Simulation summary

With r2SCAN+rVV10, we obtain for Pb2SrBr6 [R-3m] a shortest Sr–Br bond length of 3.03 Å and a shortest Pb–Br bond length of 3.05 Å.